When the Te-vacancy pair (Te_As–V_In) in CuAu-I ordered In0.5Ga0.5As (P-4m2) (-2 charge state, (001) monolayer superlattice of In and Ga planes approximating the largely random alloy) is calculated with r2SCAN, the Bader effective charge of an individual As atom at a distance of 2.8 Å from the defect center is -0.54 e, the average partial charge from Bader analysis of 2 arsenic atoms 2.9 Å away from the defect center is -0.53 e, the average partial charge from Bader analysis of 2 gallium atoms 3.3 Å away from the defect center is 0.65 e, the Bader effective charge of an individual In atom at a distance of 3.4 Å from the defect center is 0.68 e, the average partial charge from Bader analysis of 2 indium atoms 4.2 Å away from the defect center is 0.68 e and the average partial charge from Bader analysis of 2 gallium atoms 4.2 Å away from the defect center is 0.64 e.
When a Te-on-As substitution in AlAs (aluminum arsenide) (charge +1, atom: As with 4 Al at 2.43 to 2.46 Å, 4.1 Å from the defect) is calculated with r2SCAN, the ground-state q_Bader(As) is -1.99 e and the Bader charge difference Δq of As (defective minus pristine crystal) is 0.00 e.